First-principles data

Crystal & System & Functional & Average Hf–O bond distance to the ligand [Å] & Average Hf–O(hydroxide) bond length [Å] & Mean hafnium–oxygen distance for inner-sphere water ligands [Å] & Number of hydrogen bonds accepted from the solute by outer-shell water molecules & Number of H-bonds accepted by the solute from the outer waters \\
\hline
[Hf(H$_{3}$SiO$_{4}$)$_{2}$(OH)$_{2}$(H$_{2}$O)$_{2}$] in water & octahedral, singlet, ligand bound by 2 O, protonated at O ×6; ligand, in any protonation state: silicate & B3LYP-D4/C-PCM with 12 explicit outer waters & 2.038 & 2.050 & 2.280 & 8 & 6 \\